crystal; case; theory; remark; result
V_O in a stack of (010) m-HfO2 between W(110) electrodes; interface 1, 1.7 Å from the electrode's outermost plane, site bonded to 1 Hf and 2 W, 9.4×10¹³ /cm²; HSE06; "one site in one model; only its sign was checked against measurements"; shift of the electron barrier (positive if the effective work function rises) 0.00 eV
gaseous WBr4⁺; doublet, cation of: tungsten tetrabromide; ωB97X-D3(BJ); -; "Hirshfeld charge on the W atom 0.49 e; Hirshfeld charge on each Br atom 0.13 e; Hirshfeld spin population on the W atom 0.72; Hirshfeld spin population on each Br atom 0.07"
ZrCl4/Si(111):CH3, with each top-layer Si bonded to a single CH3; molecular adsorption, coverage 0.87 nm⁻²; RPBE-D3//r2SCAN+rVV10; not checked against measurements; adsorption energy (negative if bound) -0.37 eV
aqueous Si–N bond cleavage in Si(NH2)3-N(SiH3)2 (Si3N4 cluster model) by H2O with the assistance of H2SO4; associative mechanism, 3 additional explicit waters, preformed etchant complex at 1 mol/L; ωB97M-V/SMD//B3LYP-D4; "this method missed its lab check; in ωB97M-V/SMD it lies below a neighboring minimum, so is no barrier from that side"; Gibbs energy of the second transition state relative to the separated reactants (H transfer, 25 °C) -45.0 kJ/mol
Zn(C2H5) on Ir(111); -; rev-vdW-DF2; -; "shortest bond from adsorbate Zn to surface Ir 2.62 Å; Zn-C bond length within the adsorbate 1.97 Å; C-H bond length within the adsorbate 1.10 Å; C-C bond length within the adsorbate 1.53 Å"
one Sn atom on free-standing pristine monolayer GaSe; where it lands; r2SCAN+rVV10; -; "Bader charge of Sn 0.12 e; Hirshfeld moment of Sn 1.51 μB; net spin moment 2 μB; shortest Sn-Se distance 2.73 Å"
P2O5-SiO2 glass with an atomic ratio Si:P of 8:1 (model composition Si32P4O74); reaction P-O + NH3 → P-NH2 + H-O of one molecule with one P-O bond, one bond selected for low ETS, r = 1.58 Å, CN(attacked P) = 4 O, CN(leaving O) = 2 P, θ(P–O–P) = 132°; r2SCAN+rVV10; "this method missed its lab check on reaction energies; the glass is a bond-switching model"; reaction energy (from the free gas and the empty glass, negative if favourable) -0.21 eV
a-In–Ga–Zn–O with cation ratio In:Ga:Zn = 2:1:1; "O atom (bonded to 1 In, 1 Ga and 1 Zn; to 2 In, 1 Ga and 1 Zn without the defect; 3.09 Å from the defect) at interstitial H (charge -1; as H on metal; nearest metals Zn at 1.7 Å, In at 1.9 Å, In at 2.6 Å, Zn at 2.7 Å and In at 3.0 Å)"; r²SCAN; "such values missed their lab check; a learned potential made the glass; usually not the lowest form at this charge"; "quadrupole coupling C_Q of ¹⁷O 3.77 MHz; field-gradient asymmetry η 0.87"